Calculated properties

Calculations on cubic InNiPtMn [F-43m] with revTPSS yield a theoretical bandgap of 0.00 eV. Calculations on tetragonal Co<sub>4</sub>Fe<sub>5</sub>V [P4/mmm] with PBE (remark: doubtful: it includes the strain energy of another functional's geometry) yield a heat of formation of 0.07 eV per atom. With PET-OMat-S (machine-learned potential), we obtain for orthorhombic PbSiGe<sub>6</sub> [Amm2] (-1.6% strain applied along the [010] axis) a strain energy E<sub>s</sub> of 1.731 meV/atom and a uniaxial tensile stress (negative in compression) of -1.371 GPa. With PBE, we obtain for tetragonal BST50 [P4/mmm] (-3% biaxial strain parallel to (110)) a CBM effective mass of 0.55 m₀. With PBE, we obtain for tetragonal Mo<sub>2</sub>NbTa<sub>2</sub>C<sub>5</sub> [I4/mmm] an average volume per atom of 10.9 Å3/atom. Calculations on ZnTe [F-43m] (+3.6% biaxial strain in the (001) plane) with GW (G0W0@LDA) yield a theoretical lowest direct band-gap energy E<sub>dir</sub> of 1.369 eV. As measured, unstrained ZnTe (F-43m) has a band gap of 2.26 eV (298 K). Calculations on InAlS3 [R-3c] with optB86b-vdW yield a m<sub>h</sub>* (harmonic average over directions) of 0.335 m₀. With PBEsol+D3(BJ), we obtain for MgAg2SiTe4 [Aem2] (remark: doubtful: it includes the strain energy of another functional's geometry) a ΔE relative to the I-4 configuration of 71.86 meV/atom.